Simulation summary

| Formula | Symmetry | System | Theory | Remark | Result |
|---|---|---|---|---|---|
| gallium(III) nitride | P63mc, no. 186 | recoiling Ga atom, wz structure, 4 N nearest neighbours, 192 atoms at 0 K, kick direction [-0.7 1 -0.3 0.12], angular offset 50° from a neighbour bond, impact parameter 0.8 Å relative to the Ga atom 3.1 Å along the path, one simulation with 35.7 eV kinetic energy given to the PKA | RPBE on r2SCAN geometries | not checked against measurements | total formation energy of the relaxed residual defects 11.44 eV |
| Ga vacancy near the SiO2 interface on both polar faces of GaN | - | 1.2 Å into the GaN from interface 2 (N-face (000-1) GaN against SiO2), site bonded to 4 N | HISS | one site in one model; the defect moves or rebonds away from this site; includes a wider rearrangement of the stack; not converged with the cell's size; an unsure charge correction; the same calculation in HSE06 missed its lab check | ε(0/-3) − E_VBM, GaN 2.46 eV |
| SiGe:Zn (F-43m, [Zn] = 1.5×10²¹ cm⁻³, 6.25% of the Ge sublattice) | - | ordered alloy, periodic dopants in charge state q = 0, undoped lattice parameters from r2SCAN, w/o SOC | HSE06 on r2SCAN geometries | not checked against measurements | number of free holes per dopant atom 2; computed undoped band-gap energy Eg0 1.091 eV |
| the reaction Ti(N(CH3)2)2Cl2* → Ti(N(CH3)2)2Cl* + Cl* on Si/Ti-terminated Ti5Si3(0001) | - | - | rev-vdW-DF2 | this method missed its lab check; the program warned about an electronic state; the barrier may be far too high, as the path may not begin at the reactant's lowest pose; it probably has a faster way to split | activation energy from the adsorbed reactant 0.47 eV; TS energy vs. gas-phase reactant -2.93 eV |
| polar orthorhombic (Pca21) HfO2 with La on 6.25% of the cation sites and W on 3.12% of the cation sites | - | mechanically free, single Hf29La2WO64 SQS, monodomain, long axis as 1, polarization as 3, sign of P taken from the fluorite reference | r2SCAN+rVV10 | not checked against measurements | stiffness tensor element c44 92 GPa; stiffness tensor element c55 87 GPa; stiffness tensor element c66 125 GPa |
| a bilayer of ZrSSe (S-Zr-Se from the bottom) on ZrSSe (Se-Zr-S from the bottom) in AcB BaC stacking | - | sites lettered from the bottom, anions in capitals | rev-vdW-DF2 | not checked against measurements; sensitive to the choice of valence shells | E_rel (reference: AcB CbA stacking) 46.73 meV per unit cell; interlayer distance between facing atomic planes 3.446 Å |
| hexagonal lanthana | P-3m1, no. 164 | C_O defect, spin-polarized, total moment 1 μB at charge state +1 and 2 μB at charge state 0, not the lowest-energy structure but a metastable one at charge state 0 | r²SCAN | one charge is never the lowest (negative U); from an extrapolated curve; such barriers missed their lab check, and real ones can be far lower | classical electron trapping barrier from configuration-coordinate potential energy curves, defect charge +1 before capture 0.05 eV; Marcus barrier for electron capture in charge state +1 0.06 eV |
| 2H-phase WS2 (P63/mmc) with 4.17% Tc-for-W substitution (dopant concentration 7.7×10²⁰ cm⁻³) | - | bulk layered crystal, periodic neutral dopants, undoped r2SCAN+rVV10 lattice, site symmetry mm2, no SOC | LAK on r2SCAN+rVV10 geometries | not checked against measurements; another form is close in energy, and other methods may prefer it | computed mean energy of the in-gap dopant band (majority spin, VBM = 0) 0.62 eV; computed energy of the in-gap impurity band bottom in the majority-spin channel with respect to the valence band edge 0.46 eV; computed upper edge of the majority-spin impurity band in the gap, measured from the valence band maximum 0.69 eV; majority-spin in-gap impurity band (IB) filling factor 100 %; dopant (Tc) contribution to the spin-majority defect band in the gap 32 %; contribution of the atoms neighboring Tc to the majority-spin in-gap impurity band 16 % |
| wurtzite aluminum nitride | P63mc, no. 186 | Mg_Al–Ti_Al complex, charge -1, spin 1/2, about Cs symmetry, nucleus: Al with 4 N at 1.85 to 1.89 Å, 3.03 Å from the atom with the most spin, mean of 2 alike | HSE06 | the isotropic part lacks core polarization | aluminum-27 A-tensor principal value closest to zero 13.6 MHz; intermediate-magnitude principal component of A(²⁷Al) 14.4 MHz; aluminum-27 A-tensor principal value with the largest magnitude 16.3 MHz |
| 3C-silicon carbide | - | Au_Si defect, 3C polytype, charge +2, spin 1/2, about C3v symmetry, nucleus: C with 4 Si at 1.88 to 1.89 Å, 6.38 Å from the atom with the most spin, mean of 3 alike | DD-PBE0 on HSE06 geometries | - | ¹³C isotropic hyperfine parameter a_iso 7.15 MHz; ¹³C anisotropic hyperfine parameter b (A∥ = a + 2b) 1.99 MHz; Voronoi spin population of the atom 0.018 electrons |
| zircon-type ZrSiO4 | - | V_Zr defect, N↑ − N↓ equivalent to 0 μB at q = -2 and 1 μB at q = -3 | HSE06 + one-dimensional multiphonon theory | a lower electronic state was found; one charge is never the lowest (negative U); the carrier changes its orbital on the way; one vibration describes it poorly; near or past the s-wave limit, so it only shows fast capture; such values missed their lab check badly, and real capture can be far faster | σp (direct multiphonon, 300 K, q = -3) 4.6e-13 cm²; σp (direct multiphonon, 150 K, q = -3) 9.8e-13 cm²; σp (direct multiphonon, 450 K, q = -3) 3.2e-13 cm²; Cp (300 K, direct multiphonon capture, defect charge q = -3 before capture) 2.7e-06 cm³/s; activation energy of the hole capture cross section near 300 K for charge state -3 -0.03 eV |
| α-AlF3(01-12), six-coordinated site | - | ligand transfer F* + SiHCl(CH3)2 → H* + SiFCl(CH3)2, which hands H to a top Al atom (originally bonded to 6 F), 1.92 nm² supercell | transition-state theory on r2SCAN+rVV10 | this method missed its lab check on barriers; a higher saddle may lie on the way; a lower path may exist; the barrier may be largely the molecule's release from another site; the products lie above the transition state | log10 of the gas-surface reaction rate per open site in s⁻¹ at 1 Torr and 250 °C, gas phase as the initial state -0.4; log10 of the gas-surface reaction rate per open site in s⁻¹ at 1 Torr and 350 °C, gas phase as the initial state -0.4; log10 k (k in s⁻¹) at 150 °C, starting from the adsorbed state -0.4; log10 k (k in s⁻¹) at 250 °C, starting from the adsorbed state 1.9; log10 k (k in s⁻¹) at 350 °C, starting from the adsorbed state 3.4 |
| Ga_As near the interface of Al2O3-capped, cation-terminated In0.5Ga0.5As(001) | - | 2.6 Å from interface 1 toward the In0.5Ga0.5As bulk, top cation-terminated (001) In0.5Ga0.5As/Al2O3 boundary, bonds to 2 Ga + 2 In | r²SCAN | one site in one model; includes a wider rearrangement of the stack; not converged with the cell's size; its depth differs with its charge; the same calculation in HSE06 missed its lab check | ε(+2/0) − E_VBM, In0.5Ga0.5As 0.05 eV |
| InAs (F-43m) with Ca on 3.12% of the In sites (5.6×10²⁰ cm⁻³) | - | periodic array of neutral dopants, at the undoped r2SCAN+rVV10 lattice, no spin-orbit coupling | r²SCAN | not checked against measurements | distance of EF below the VB edge (undoped host, equal number of holes, jellium countercharge) 0.181 eV |
| bare ruthenium (0001) substrate | - | band of the C-C stretch of CH bonded to two C and Ru (mixed with the skeletal bend at Ru bonded to two C and 9 Ru; the 4th highest in wavenumber of 5 such; one mode per cell) at the reacting site after the step RuCp2 → Ru(C5H5)* + C5H5*, 1.0 nm² surface cell | rev-vdW-DF2 | not checked against measurements; the product may have lower forms | IR intensity per cell with the field normal to the surface 1.2 km/mol |
| indium(III) phosphide | F-43m, no. 216 | Ga on P's site at the In core of the 90° Shockley partial, Burgers vector 1/6⟨112⟩, line along ⟨110⟩, glide plane (111), core structure: glide set, with the double-period reconstruction, one defect per 16.7 Å of line | r²SCAN | not checked against measurements; includes the potential of a charged line, which depends on the cell | (+2/+1) transition level above the bulk valence band maximum for the defect at the dislocation core 0.59 eV; (+1/0) transition level above the bulk valence band maximum for the defect at the dislocation core 0.60 eV |
| Mo(N(CH3)2)4 adsorbed on Mo(321) precovered with 5.4 CH3 per nm² | - | 1.67 nm² cell | r2SCAN+rVV10//rev-vdW-DF2 | the same calculation in rev-vdW-DF2 missed its lab check on clean surfaces; the layer rearranges into a higher form than its reference, and a lower one may exist; the search may have missed a lower arrangement of the layer | Ead (negative = bound) -2.56 eV |
| fourth TS on the aqueous pathway for H3PO4-induced Ge–O bond cleavage in the Ge(OH)3–OGe(OH)3 cluster representing GeO2 | - | 1 further explicit water, etchant at 1 mol/L, associative path; at this point: Ge-O breaks | B3LYP-D4/C-PCM | - | r(Ge–O_leaving) 2.548 Å; magnitude of the unstable-mode frequency 35 cm⁻¹ |
| a-HfO2/a-InGa3Zn2O8 stack | - | In atom (bonded to 6 O at 2.03 to 2.39 Å; 0.9 Å from the defect's centre; 2.3 Å into the amorphous InGa3Zn2O8 from the interface) at a Ga vacancy with added H (charge +1; spin moment 1 μB; 1.4 Å into the amorphous InGa3Zn2O8 from the interface) in a stack | HSE06 | one small model of the interface; includes a wider rearrangement of the stack; atoms move off their sites; the passivant doesn't stay bonded at the defect | ground-state intrinsic atomic orbital (IAO) charge on the indium atom 1.22 e |
| reaction dmap* → CH3CHCH2N(CH3)CH3* + O* on Al/Cu-terminated θ-CuAl2(101) | - | dmap: 1-dimethylamino-2-propoxide | rev-vdW-DF2 | the barrier may be too low, as DFT didn't follow the whole path | length of the breaking C-O bond in the transition state 2.32 Å; imaginary frequency of the transition state (magnitude, rigid slab) 57 cm⁻¹; transition-state net Bader charge of the adsorbate -1.53 e; ZPE(TS) − ZPE(reactant state) -0.16 eV |
| gas-phase protolysis Rh(acac)(cod) + HN(CH3)2 → Rh(N(CH3)2)(cod) + Hacac | - | Hacac: acetylacetone (enol), acac: acetylacetonate, cod: 1,5-cyclooctadiene | ωB97M-V//ωB97X-D3(BJ) | this method missed its lab check on transition metals' reaction enthalpies | heat of reaction ΔH at 298 K 161.0 kJ/mol; ΔG_rxn (100 °C, 1 bar) 151.8 kJ/mol; ΔG_rxn (200 °C, 1 bar) 149.2 kJ/mol; ΔG_rxn (300 °C, 1 bar) 146.6 kJ/mol; ΔG_rxn (400 °C, 1 bar) 143.8 kJ/mol |
| CH2N(CH2)CH2 adsorbed on Al/Cu-terminated η2-CuAl(001) (axes b < c < a) | - | - | RPBE//rev-vdW-DF2 | the same calculation in rev-vdW-DF2 missed its lab check | formation energy referenced to gas-phase CH4, NH3 and H2 4.03 eV |
| sulfur at the Σ5 (210)[001] symmetric tilt grain boundary in bcc tungsten | - | one solute per 0.90 nm² of boundary area | r²SCAN | only its sign was checked against measurements | Rice-Wang strengthening energy per solute atom (positive = strengthening, negative = embrittling), solute in its most stable site on either fracture surface -2.65 eV; change in work of separation per area, solute in the most favourable surface site on either side of the fracture -0.47 J/m² |
| Al(C2H5)3 on Al/Sc-terminated Al3Sc(111) with 2.5 Me-amd nm⁻² preadsorbed | - | 2.03 nm² cell, Me-amd: N,N'-dimethylacetamidinate | r2SCAN+rVV10//rev-vdW-DF2 | the same calculation in rev-vdW-DF2 missed its lab check on clean surfaces; the layer rearranges into a higher form than its reference, and a lower one may exist; the clean surface's cell may differ in width | ΔΔE_ads vs. clean surface (positive = weaker binding) 0.66 eV |